First-principles data

Formula, System, Functional, Remark, Result
SiGe (F-43m) with 6.25% of the Si atoms replaced by C (1.5×10²¹ cm⁻³), "ordered alloy, periodic array of neutral dopants, at the undoped r2SCAN lattice, no spin-orbit coupling", HSE06 on r2SCAN geometries, not checked against measurements, number of free carriers per dopant atom in the host bands 0.00; theoretical undoped host band gap 1.091 eV
β-Ga2O3 (C2/m) with La on 8.33% of the Ga sites (3.2×10²¹ cm⁻³), "periodic array of neutral dopants, site beside 6 O, at the undoped r2SCAN lattice, no spin-orbit coupling", LAK on r2SCAN geometries, not checked against measurements, number of free carriers per dopant atom in the host bands 0.00
"Si3Ge:Sn (P-4m2, [Sn] = 7.5×10²⁰ cm⁻³, 6.25% of Ge sites)", "ordered alloy, periodic array of neutral dopants, at the undoped r2SCAN lattice, no spin-orbit coupling", LAK on r2SCAN geometries, not checked against measurements, number of free carriers per dopant atom in the host bands 0.00
SnO2 (space group P42/mnm) with 2.08% of the Sn atoms replaced by Si (5.7×10²⁰ cm⁻³), "periodic array of neutral dopants, at the undoped r2SCAN lattice, no spin-orbit coupling", TASK on r2SCAN geometries, not checked against measurements, number of free carriers per dopant atom in the host bands 0.00
heavily doped Ge (Fd-3m) with N substituting for 1.56% of the host atoms (6.8×10²⁰ cm⁻³), "periodic array of neutral dopants, at the undoped r2SCAN lattice, no spin-orbit coupling, conduction band edge taken at L", r2SCAN meta-GGA, not checked against measurements; one dopant per cell can't show mixed charge states, number of free carriers per dopant atom in the host bands 0.00
"Mo-doped SnO2 (P42/mnm, 6.25% of Sn sites substituted, 1.7×10²¹ cm⁻³)", "periodic array of neutral dopants, at the undoped r2SCAN lattice, no spin-orbit coupling", TASK on r2SCAN geometries, not checked against measurements; one dopant per cell can't show mixed charge states, number of free carriers per dopant atom in the host bands 0.00
4H polytype of SiC (P6₃mc) with aluminum substituted for 2.08% of its carbon atoms (1.0×10²¹ dopants per cm³), "periodic array of neutral dopants, site beside 4 Si (hexagonal), at the undoped r2SCAN lattice, site symmetry 3m, no spin-orbit coupling", HSE06 on r2SCAN geometries, "not checked against measurements; another form is close in energy, and other methods may prefer it; one dopant per cell can't show mixed charge states", number of free carriers per dopant atom in the host bands 0.00
β-Ga2O3 (space group C2/m) doped with 1.6×10²¹ cm⁻³ In (4.17% substitution on the Ga sublattice), "periodic array of neutral dopants, site beside 6 O, at the undoped r2SCAN lattice, site symmetry m, no spin-orbit coupling", LAK on r2SCAN geometries, not checked against measurements, number of free carriers per dopant atom in the host bands 0.00
crystalline InGaZnO4 (R3m) containing 7.7×10²⁰ cm⁻³ of substitutional Mg on 6.25% of the Zn positions, "crystal with Ga and Zn in separate layers, periodic array of neutral dopants, at the undoped r2SCAN lattice, no spin-orbit coupling", LAK on r2SCAN geometries, not checked against measurements, number of free carriers per dopant atom in the host bands 0.00
"Si3Ge:C (P-4m2, [C] = 2.5×10²⁰ cm⁻³, 2.08% of Ge sites)", "ordered alloy, periodic array of neutral dopants, at the undoped r2SCAN lattice, no spin-orbit coupling", LAK on r2SCAN geometries, not checked against measurements, number of free carriers per dopant atom in the host bands 0.00
ZnO (space group P6_3mc) doped with 5.9×10²⁰ cm⁻³ of Se replacing 1.39% of the O atoms, "periodic array of neutral dopants, at the undoped r2SCAN lattice, no spin-orbit coupling", r2SCAN meta-GGA, not checked against measurements, number of free carriers per dopant atom in the host bands 0.00
SiGe (space group F-43m) doped with 2.2×10²⁰ cm⁻³ C occupying 0.926% of the Si sublattice, "ordered alloy, periodic array of neutral dopants, at the undoped r2SCAN lattice, no spin-orbit coupling", TASK on r2SCAN geometries, not checked against measurements, number of free carriers per dopant atom in the host bands 0.00
3C-SiC crystal (F-43m) with 1.5×10²¹ germanium atoms per cubic centimeter incorporated on 3.12% of its silicon sites, "periodic array of neutral dopants, at the undoped r2SCAN lattice, no spin-orbit coupling", HSE06 on r2SCAN geometries, not checked against measurements, number of free carriers per dopant atom in the host bands 0.00; theoretical undoped host band gap 2.223 eV; theoretical occupied–unoccupied gap of the doped cell on the sampled k-grid 2.233 eV
"Si-doped SnO2 (P42/mnm, 6.25% of Sn sites substituted, 1.7×10²¹ cm⁻³)", "periodic array of neutral dopants, at the undoped r2SCAN lattice, no spin-orbit coupling", LAK on r2SCAN geometries, not checked against measurements, number of free carriers per dopant atom in the host bands 0.00
β-Ga2O3 (C2/m) with Sb on 4.17% of the Ga sites (1.6×10²¹ cm⁻³), "periodic array of neutral dopants, site beside 6 O, at the undoped r2SCAN lattice, site symmetry m, no spin-orbit coupling", LAK on r2SCAN geometries, "not checked against measurements; another form is close in energy, and other methods may prefer it; one dopant per cell can't show mixed charge states", number of free carriers per dopant atom in the host bands 0.00
heavily Lu-doped In2O3 (Ia-3) with 3.12% substitution on the In sublattice (9.5×10²⁰ cm⁻³), "periodic array of neutral dopants, site beside 6 O, at the undoped r2SCAN lattice, site symmetry 2, no spin-orbit coupling", LAK on r2SCAN geometries, "not checked against measurements; another form is close in energy, and other methods may prefer it", number of free carriers per dopant atom in the host bands 0.00